Calculated properties

Q: What does r²SCAN+rVV10 give for a surface Si atom (bonded to 4 Ni and Si, and to C of the adsorbate; 0.2 Å above the adsorbate-free surface's top heavy atom) beside reacted ZnMe2 (split into CH3Zn (on Ni and Si) and CH3 (on Si)) on bare NiSi(010), in the setting Pnma, whose b is the shortest axis (coverage 0.89 per nm²) (remark: the thin slab distorts; the surface is metastable, as it has a lower form; other products may be lower)?
A: The d_min(Si–Ni) is 2.31 angstrom, the Si-Ni bond length (max) is 2.47 angstrom, the d(Si–Si) is 2.48 angstrom and the Si–C bond length to the adsorbate is 1.89 angstrom.